Computed values

Q: What does DFT (r2SCAN) give for NiAs2O4 (P42/mbc, No. 135)?
A: The magnetic moment per atom is 0.00 μ_B/atom.

Q: What does DFT-PBEsol give for Zr2NiAl3 (R-3m, No. 166)?
A: The magnetic moment per atom is 0.00 μ_B/atom.

Q: What does DFT (r2SCAN) give for Tb4CS2 (Cmmm) (remark: 4f moments left out)?
A: The magnetic moment per atom is 0.00 μ_B/atom.

Task: estimate the DFT (r2SCAN) result for Mg14CdBi (P-6m2, No. 187).
Answer: magnetic moment per atom 0.00 μ_B/atom

Task: estimate the r2SCAN+rVV10 result for GaAlSnTe (Cc, No. 9).
Answer: magnetic moment per atom 0.00 μ_B/atom

Q: What does vdW-DF3-opt2 give for BaCu (P63/mmc, No. 194)?
A: The magnetic moment per atom is 0.00 μ_B/atom.

Q: What does r2SCAN+rVV10 give for Rh3Tl2S2 (R-3m, No. 166)?
A: The magnetic moment per atom is 0.00 μ_B/atom.

Task: estimate the rev-vdW-DF2 result for PtSbTe (P3m1, No. 156).
Answer: magnetic moment per atom 0.00 μ_B/atom